reduced-density amorphous InGaZnO4 (ρ = 5.53 g cm⁻³), Ga atom (neighbours O at 1.83, 1.84, 1.85 and 1.88 Å; nearest metal Ga at 3.06 Å; 2.33 Å from the defect) at interstitial H (charge +1; as a hydroxyl; nearest metals Ga at 2.3 Å, In at 2.8 Å, In at 2.9 Å, In at 3.2 Å and In at 3.3 Å)
functional: HSE06 on r2SCAN geometries
remark: such values missed their lab check; a learned potential made the glass
⁷¹Ga QCC (C_Q): 9.2 MHz
EFG tensor asymmetry: 0.39